interstitial H in amorphous InGaZnO<sub>4</sub> (cooling rate of 270 × 10¹² K/s), 168-atom sample no. 6
functional: HSE06 (relaxed in HSE06)
remark: a learned potential made the glass; not checked against measurements; the RPA puts such levels lower in energy
transition level below conduction band (+1/-1, between each charge's most stable site, counting only the hydride at -1): -0.96 eV
transition level below conduction band (+1/-1, between each charge's most stable site): -0.39 eV